Simulation summary

crystal & symmetry & system & method & remark & result \\
\hline
Hf1 O8 Sn3 & P422 & - & DFT (r2SCAN) & - & photon energy at which the absorption coefficient reaches 10 μm⁻¹ 3.825 eV; reflectance at 589 nm 14.82 %; refractive index at a wavelength of 589 nm 2.252; 589 nm extinction coefficient 0.001; refractive index at a wavelength of 193 nm 2.201; 193 nm extinction coefficient 0.844 \\
C8H4N2Se2 & P21/c & - & HSE06+D3 & - & lowest optical-branch frequency at the BZ center (negative for an imaginary mode) 30.52 cm⁻¹ \\
O8 Pt3 & R-3 & (0001) in-plane biaxial strain of +1% & DFT (r2SCAN) & - & D(E) averaged from about 0.4 eV below to about 0.4 eV above E_F 0.616 states/eV per atom; strain energy 1.506 meV/atom; average in-plane normal stress (+ tensile, − compressive) 2.578 GPa \\
Bi1 Sb1 Se3 & C2/m & - & rSCAN & doubtful: it includes the strain energy of another functional's geometry & E_f 0.05 eV/atom \\